We ran r2SCAN on La3Ni3In8 (C2/m, monoclinic) and found that its minimum nickel–indium bond distance d_min is 2.55 Å and its minimum lanthanum–indium bond distance d_min is 3.23 Å. When Ba2Au4In3Ga (P-4m2, tetragonal) is calculated with r2SCAN, the mean Bader charge on barium atoms is 1.33 e, the mean Bader charge on gold atoms is -1.03 e, the mean Bader charge on indium atoms is 0.41 e and the mean Bader charge on gallium atoms is 0.22 e. When LaCoGe (Pnma, orthorhombic) is calculated with r2SCAN, the Vzz(La) is -12.5 ×10²¹ V/m², the η of the EFG at La is 0.85, the magnitude of CQ(La) is 62.2 MHz, the highest-frequency La NQR line is 12.3 MHz, the Vzz(Co) is 4.42 ×10²¹ V/m² and the η of the EFG at Co is 0.51. When CoNpI6 (C2/m) is calculated with r²SCAN+U+rVV10, the b-axis hole effective mass is 2.7 mₑ, the hole mass 3° off the bc-plane normal is 3.0 mₑ and the hole band mass in a direction inclined at 3° to [001] is 23 mₑ.